RuLu2C2 (space group #62) by r2SCAN => theoretical band gap 0.00 eV
PtYGe (space group #62) by PBE => ρ 10.03 g/cm³, decomposition energy (negative if stable) -140 meV per atom, atomisation energy per atom 5.63 eV/atom, density of states at the Fermi level 0.43 per eV per atom
SiONH (space group #46) by PBE => volume 12.0 A^3/atom
Li2Sc (space group P6/mmm) by PBE => ρ 1.53 g/cm³, decomposition energy (negative if stable) 212 meV per atom, atomisation energy per atom 2.23 eV/atom, density of states at the Fermi level 1.10 per eV per atom
PtIrNiFe2 (space group #8) by r2SCAN => heat of formation -0.14 eV/atom
ThTeSe (space group R-3m) by r2SCAN+rVV10 => net spin moment 0.00 μB per atom
CrVO4 (space group I41md) by r2SCAN+U => transport spin polarization for the optimal current direction 0.0 %, maximum altermagnetic spin splitting 0.00 eV, average altermagnetic (AM) splitting of opposite-spin bands 0.000 eV, stabilization energy of the best altermagnetic state over the best non-altermagnetic state -47.5 meV per magnetic atom
LaPBr (space group #12) by r2SCAN+rVV10 => volume 29.1 A^3/atom
Mn2CuO6 (space group #162) by PBEsol+DMFT at 600 K => percentage of magnetic-ion-derived states at the poorer edge of the DMFT gap Eg, reported as 0 if Eg is zero or set by a wide band 0.0 %, mean long-time local moment on manganese in dynamical mean-field theory 2.2 Bohr magnetons
PdIrMgLu (space group #216) by PBE => ρ 11.62 g/cm³, decomposition energy (negative if stable) 67 meV per atom, atomisation energy per atom 4.92 eV/atom, density of states at the Fermi level 0.31 per eV per atom
KMnGe (space group P4/nmm) by r2SCAN => max. atomic moment 4.00 Bohr magnetons, magnetization 0.59 T, absolute DOS spin polarization at EF 100 %, energy of the lowest non-ferromagnetic order relative to the ferromagnetic state 9 meV per magnetic atom
Fe6HfP4 (space group #187) by r2SCAN => heat of formation -0.51 eV/atom